formula  system  functional  remark  jump attempt frequency across [010] in Vineyard's harmonic transition state theory [THz]  imaginary frequency of the transition state across [010] (absolute value) [THz]
Si adatom on the Si termination of C11b-WSi2(101)  bulk-truncated surface, most stable termination  r2SCAN meta-GGA  not checked against measurements; this ideal face wouldn't be stable in equilibrium  3.0  2.6